DFT results

We ran r2SCAN+rVV10 on the reaction Si-H* + Hf(MeCp)2Me(OMe) → Si-OMe* + HfH(MeCp)2Me (Hf(MeCp)2Me(OMe) = methoxo(methyl)bis(methylcyclopentadienyl)hafnium) on SiC (4H polytype, (0001) surface, one H bound to each top Si) (0.98 nm² cell) (remark: on the hexagonally stacked one of this polytype's two terraces) and found that its Si-O distance at the transition state (a bond that the reaction forms) is 2.01 Å, its Hf-H distance at the transition state (a bond that the reaction forms) is 2.52 Å, its Si-H distance at the transition state (a bond that the reaction breaks) is 1.62 Å and its lower bound on the transition state's imaginary frequency is 29 cm-1.